DFT results

Cu<sub>2</sub>NiZrO<sub>4</sub> (P2/m, no. 10) by vdW-DF-cx (remark: doubtful: it includes the strain energy of another functional's geometry) => formation energy from the elements -1.7 eV atom⁻¹